DFT results

Crystal; Symmetry; Functional; Result
Ag4AuLi4; I4/mmm; r2SCAN; "field gradient Vzz (Li) -0.07 ×10²¹ V/m²; field gradient's asymmetry (Li) 0.28; quadrupole coupling size (Li) 0.067 MHz; highest NQR line (Li) 0.034 MHz; field gradient Vzz (Ag) -8.18 ×10²¹ V/m²; field gradient's asymmetry (Ag) 0.57"
Al19Ni5U3; Cmcm; r2SCAN; "mean Bader charge (U) 0.96 e; mean Bader charge (Ni) -3.65 e; mean Bader charge (Al) 0.81 e"